Calculated properties

Calculations on TaNi₂Te₂ in Pnma (geometry optimized at the r²SCAN level, axis convention b < a < c) with PBEsol + Boltzmann transport with a constant mean free path (remark: not checked against measurements; without dispersion, so weakly bound layers or chains may lie too far apart) yield a three-axis average of the transverse orbital MR at a field-mean free path product of 100 T nm of 1.5 %, a three-axis average of the transverse orbital MR at a field-mean free path product of 1000 T nm of 50 %, a relative resistivity change from orbital motion in a longitudinal magnetic field, averaged over three axes at Bℓ = 100 T nm of 0.84 % and a relative resistivity change from orbital motion in a longitudinal magnetic field, averaged over three axes at Bℓ = 1000 T nm of 13 %.